Simulation summary

Calculations on the (103) surface of BiOSe (I4/mmm) (ending in OSe over 2 Bi, from the bulk band edges) with HSE06 yield a CBM depth below vacuum of 4.2 eV. With r2SCAN+rVV10, we obtain for a (010)-oriented C9H10CeNO12 surface (P-1, triclinic) (terminated by half a plane of H over H, from the bulk band edges) a CBM depth below vacuum of 3.8 eV. Calculations on the (101) surface of Ag2CdSiTe2Se2 (Fmm2) (ending in 2 Te over Se, from the bulk band edges) with r2SCAN+rVV10 yield a CBM depth below vacuum of 4.8 eV. With HSE06, we obtain for a (102)-oriented Cu4CdZnSn2S8 surface (P-42m, tetragonal) (terminated by half a plane of S over Cu2ZnSnS2, from the bulk band edges) a CBM depth below vacuum of 4.8 eV.